InGaZnO4 with an amorphous structure, O atom (neighbours Ga at 1.90 Å (which has 4 O), In at 2.13 Å (5 O), In at 2.14 Å (5 O); 2.67 Å from the defect) at an O vacancy (charge 0; the missing O was bonded to 1 In, 1 Ga and 1 Zn; nearest metals In at 1.8 Å, Zn at 1.9 Å, Ga at 2.3 Å, In at 2.9 Å and In at 3.5 Å) by r²SCAN (remark: not checked against measurements; a learned potential made the glass; with the core hole its sign may differ) → initial-state contribution to the O 1s binding energy shift from the average over O atoms in the defect-free film 0.46 eV, ΔEB(O 1s, initial state) with respect to the same site in the defect-free cell 0.58 eV